{"formula": "GeH4 adsorbed on bare monoclinic HfO2(001)", "case": "coverage 0.95 per nm², intact", "xc": "RPBE-D3//r²SCAN+rVV10", "remark": "not checked against measurements; the surface is metastable, as it has a lower form; at best metastable, as a reacted form is lower in r2SCAN+rVV10", "adsorption energy E_ads (negative = exothermic) [eV]": -0.39}
{"formula": "rutile O2Sn", "sg": "P42/mnm", "case": "Ga-Sb pair (Ga_Sn–Sb_Sn), charge +1, spin 1/2, about Cs symmetry, nucleus: Sn with 6 O at 2.03 to 2.21 Å, 2.21 Å from the atom with the most spin", "xc": "DD-PBE0 on HSE06 geometries", "remark": "the isotropic part lacks core polarization", "isotropic ¹¹⁹Sn hyperfine coupling constant A_iso [MHz]": 96.6, "anisotropic ¹¹⁹Sn hyperfine coupling constant b (A∥ = a + 2b) [MHz]": 5.86}
{"formula": "Nb", "sg": "Im-3m", "case": "Ir on Nb's site", "xc": "RPBE", "remark": "the same calculation in PBEsol missed its lab check", "one third of the trace of the isotropic elastic dipole tensor, Tr(P)/3 (positive if the defect expands the lattice) [eV]": -5.8}
{"formula": "melt-quenched amorphous InGaZnO4 (quench rate 3 K/ps)", "case": "O atom (bonded to 2 Ga and 2 Zn; to 1 Ga and 2 Zn without the defect; 2.81 Å from the defect) at an O vacancy holding two H (charge +2; as one H on metal and a hydroxyl; the missing O was bonded to 2 In and 2 Zn; nearest metals In at 2.1 Å, In at 2.1 Å, Zn at 2.2 Å, Zn at 2.5 Å and Ga at 3.4 Å)", "xc": "HSE06 on r²SCAN geometries", "remark": "such values missed their lab check; a learned potential made the glass", "nuclear quadrupole coupling constant C_Q of ¹⁷O [MHz]": 1.77}